## cubic cadmium peroxide
r2SCAN results
nearest neighbours (O–O): 1.49 Å
nearest neighbours (Cd–O): 2.31 Å

## CoSbP (Pbca)
HSE06 results
theoretical band gap: 0.8 eV

## monoclinic O10Sc2Si3Sr (#11)
r2SCAN results
mean electron mass: 26.00 electron masses

## ScV2Ni9 (P4/mmm)
r2SCAN results
log moment slope with log volume: 2.37
hydrostatic bulk modulus: 203 GPa